{"compound": "anatase titanium(IV) oxide", "space_group": "I41/amd, #141", "method": "PBE+U", "total energy with respect to the P3121 structure [meV per atom]": -65.25}
{"compound": "rutile-type BeF2", "space_group": "P42/mnm", "method": "DFT (PBE)", "total energy with respect to the P3121 structure [meV per atom]": 309.3}
{"compound": "elemental selenium", "space_group": "Pbam, #55", "method": "DFT-LDA", "remark": "doubtful: it includes the strain energy of another functional's geometry", "total energy with respect to the P3121 structure [meV per atom]": 74.34}